non-crystalline In–Ga–Zn oxide with [In]:[Ga]:[Zn] = 1:2:1, O atom (bonded to 2 In and 2 Zn; 2.72 Å from the defect) at an O vacancy (charge 0; the missing O was bonded to 1 In, 1 Ga and 1 Zn; nearest metals In at 1.3 Å, Ga at 1.7 Å, Zn at 3.2 Å, In at 3.4 Å and Zn at 3.5 Å) by HSE06 on r2SCAN geometries (remark: such values missed their lab check; a learned potential made the glass; includes a lasting rearrangement of the glass; the sign means little, as η is near 1) → ¹⁷O quadrupolar coupling constant C_Q 3.78 MHz